First-principles data

Within binary-encounter-Bethe (BEB) theory on G0W0 levels//ωB97X-D3(BJ), gaseous AlH(CF3) (name: hydrido(trifluoromethyl)aluminium) (remark: not checked against measurements) is found to have a total electron-impact ionization cross section at 70 eV of 8.28 Å², a total electron-impact ionization cross section at 100 eV of 8.44 Å², a total electron-impact ionization cross section at 200 eV of 7.25 Å², a total electron-impact ionization cross section at 500 eV of 4.58 Å² and a total electron-impact ionization cross section at 1000 eV of 2.87 Å².
gaseous Ta(allyl)Cl4 (name: (allyl)tetrachlorotantalum) was studied in binary-encounter-Bethe (BEB) theory on G0W0 levels//ωB97X-D3(BJ) (remark: not checked against measurements), where its total electron-impact ionization cross section at 70 eV equals 26.3 Å², its total electron-impact ionization cross section at 100 eV equals 25.2 Å², its total electron-impact ionization cross section at 200 eV equals 19.5 Å², its total electron-impact ionization cross section at 500 eV equals 11.2 Å² and its total electron-impact ionization cross section at 1000 eV equals 6.74 Å².
Within binary-encounter-Bethe (BEB) theory on G0W0 levels//ωB97X-D3(BJ), gaseous AlH2(tBu) (name: (tert-butyl)dihydridoaluminium) (remark: not checked against measurements) is found to have a total electron-impact ionization cross section at 70 eV of 16.1 Å², a total electron-impact ionization cross section at 100 eV of 15.3 Å², a total electron-impact ionization cross section at 200 eV of 11.7 Å², a total electron-impact ionization cross section at 500 eV of 6.67 Å² and a total electron-impact ionization cross section at 1000 eV of 4.00 Å².
Within binary-encounter-Bethe (BEB) theory on G0W0 levels//ωB97X-D3(BJ), gaseous InCl(PH3) (name: chloro(phosphine)indium) (remark: not checked against measurements) is found to have a total electron-impact ionization cross section at 70 eV of 13.7 Å², a total electron-impact ionization cross section at 100 eV of 12.9 Å², a total electron-impact ionization cross section at 200 eV of 9.93 Å², a total electron-impact ionization cross section at 500 eV of 5.79 Å² and a total electron-impact ionization cross section at 1000 eV of 3.51 Å².
Within binary-encounter-Bethe (BEB) theory on G0W0 levels//ωB97X-D3(BJ), gaseous SbCl2(NEt2) (name: dichloro(diethylamido)antimony) (remark: not checked against measurements) is found to have a total electron-impact ionization cross section at 70 eV of 25.5 Å², a total electron-impact ionization cross section at 100 eV of 24.4 Å², a total electron-impact ionization cross section at 200 eV of 18.9 Å², a total electron-impact ionization cross section at 500 eV of 10.8 Å² and a total electron-impact ionization cross section at 1000 eV of 6.49 Å².
gaseous SiEtCl (name: chloro(ethyl)silicon) was studied in binary-encounter-Bethe (BEB) theory on G0W0 levels//ωB97X-D3(BJ) (remark: not checked against measurements), where its total electron-impact ionization cross section at 70 eV equals 13.2 Å², its total electron-impact ionization cross section at 100 eV equals 12.5 Å², its total electron-impact ionization cross section at 200 eV equals 9.47 Å², its total electron-impact ionization cross section at 500 eV equals 5.37 Å² and its total electron-impact ionization cross section at 1000 eV equals 3.20 Å².
gaseous NMe2 (name: dimethylaminyl radical) was studied in binary-encounter-Bethe (BEB) theory on G0W0 levels//ωB97X-D3(BJ) (remark: not checked against measurements), where its total electron-impact ionization cross section at 70 eV equals 8.22 Å², its total electron-impact ionization cross section at 100 eV equals 8.05 Å², its total electron-impact ionization cross section at 200 eV equals 6.43 Å², its total electron-impact ionization cross section at 500 eV equals 3.79 Å² and its total electron-impact ionization cross section at 1000 eV equals 2.30 Å².
Within binary-encounter-Bethe (BEB) theory on G0W0 levels//ωB97X-D3(BJ), gaseous BiCl (name: bismuth monochloride) (remark: not checked against measurements) is found to have a total electron-impact ionization cross section at 70 eV of 8.74 Å², a total electron-impact ionization cross section at 100 eV of 7.98 Å², a total electron-impact ionization cross section at 200 eV of 5.78 Å², a total electron-impact ionization cross section at 500 eV of 3.16 Å² and a total electron-impact ionization cross section at 1000 eV of 1.86 Å².
Within binary-encounter-Bethe (BEB) theory on G0W0 levels//ωB97X-D3(BJ), gaseous SiCl2(NEtMe) (name: dichloro(ethylmethylamido)silicon) (remark: not checked against measurements) is found to have a total electron-impact ionization cross section at 70 eV of 21.1 Å², a total electron-impact ionization cross section at 100 eV of 20.3 Å², a total electron-impact ionization cross section at 200 eV of 15.7 Å², a total electron-impact ionization cross section at 500 eV of 9.05 Å² and a total electron-impact ionization cross section at 1000 eV of 5.44 Å².